Calculated properties

Within DFT-r2SCAN, BaCaTi₂O₆ (barium calcium titanium oxide) (Amm2, No. 38) (-1.5% equibiaxial strain in (001)) is found to have an average electron effective mass of 0.69 m_0.